Simulation summary

Calculations on monoclinic Rb₂WBr₄F₂ (space group C2/m) with r2SCAN+U+rVV10 yield a VB1–VB2 splitting in the spin channel of the VBM of 0.60 eV.
With r2SCAN+U, we obtain for CrTa2O5N (space group C2/m) an energy above the hull (EAH) of 53 meV/atom, a mass density of 8.33 g/cm³ and a SOC-corrected formation energy of -2.603 eV/atom.